Computed values

| crystal | space group | theory | result | experiment |
|---|---|---|---|---|
| orthorhombic TlAsO₂ | No. 29 | r²SCAN+rVV10 | density 7.04 g/cm³; energy above competing phases -12 meV/atom; cohesive energy 3.95 eV/atom | - |
| Ho2CCl2 | R-3m | rev-vdW-DF2 | density 6.47 g/cm³; energy above competing phases -22 meV/atom | - |
| rhombohedral HgIn₂Ga₂As₄S | No. 160 | r²SCAN+rVV10 | density 5.90 g/cm³; energy above competing phases 52 meV/atom; cohesive energy 3.09 eV/atom | - |
| monoclinic Zr₂ON₂ | No. 12 | r²SCAN+rVV10 | density 6.21 g/cm³; energy above competing phases 48 meV/atom; cohesive energy 7.28 eV/atom | - |
| triclinic V₂Si₂O₇ | No. 2 | r²SCAN+U | density 3.77 g/cm³; energy above competing phases 44 meV/atom | - |
| ZnSiAsP | I212121 | r²SCAN+rVV10 | density 4.14 g/cm³; energy above competing phases 8 meV/atom; cohesive energy 3.60 eV/atom | - |
| orthorhombic AuGaTe₂ | No. 72 | DFT-r2SCAN | density 7.10 g/cm³; energy above competing phases -15 meV/atom; cohesive energy 3.00 eV/atom | - |
| hexagonal Ba₃(BO₃)P | No. 194 | DFT-r2SCAN | density 4.65 g/cm³; energy above competing phases -34 meV/atom; cohesive energy 5.53 eV/atom | - |
| hexagonal Nb₂Co₃Si | No. 194 | DFT-r2SCAN | density 8.58 g/cm³; energy above competing phases 32 meV/atom; cohesive energy 5.64 eV/atom; states at Fermi level 0.97 per eV per atom | - |
| La4O4Se2S | Amm2 | r²SCAN+rVV10 | density 5.98 g/cm³; energy above competing phases 2 meV/atom; cohesive energy 6.52 eV/atom | - |
| rhombohedral Cu₄BiP₁₀ | No. 160 | DFT-r2SCAN | density 4.66 g/cm³; energy above competing phases 23 meV/atom; cohesive energy 3.58 eV/atom; states at Fermi level 0.20 per eV per atom | - |
| trigonal Sc₂Hf₃N₄ | No. 164 | DFT-r2SCAN | density 9.84 g/cm³; energy above competing phases 11 meV/atom; cohesive energy 7.03 eV/atom; states at Fermi level 0.34 per eV per atom | - |
| cubic RhSi₂ | No. 225 | DFT-r2SCAN | density 5.88 g/cm³; energy above competing phases 79 meV/atom; cohesive energy 5.42 eV/atom; states at Fermi level 0.32 per eV per atom | - |
| rhombohedral Pb₇SeBr₁₂ | No. 148 | r²SCAN+rVV10 | density 5.65 g/cm³; energy above competing phases 58 meV/atom; cohesive energy 3.07 eV/atom | - |
| triclinic Ga₂Ti₂O₇ | No. 2 | DFT-r2SCAN | density 5.16 g/cm³; energy above competing phases 23 meV/atom; cohesive energy 5.92 eV/atom | - |
| BiTaO4 | Pnna | DFT-r2SCAN | density 9.06 g/cm³; energy above competing phases -32 meV/atom; cohesive energy 6.03 eV/atom | BiTaO4 (phase not stated): density = 9.149 g/cm³ (from XRD lattice parameters) |